Computed values

AlN, carbon-on-nitrogen substitution adjacent to a lithium-on-aluminum substitution, charge -2, spin 1/2, about C3v symmetry, nucleus: N with 4 Al at 1.87 to 1.94 Å, 2.95 Å from the atom with the most spin, mean of 3 alike / DD-PBE0 on HSE06 geometries / ¹⁴N Fermi contact hyperfine constant 8.06 MHz / nitrogen-14 anisotropic hyperfine parameter (A∥ − a)/2 1.84 MHz / quadrupolar coupling constant C_Q for nitrogen-14 0.15 MHz / atomic spin population (Voronoi partitioning) 0.034 electrons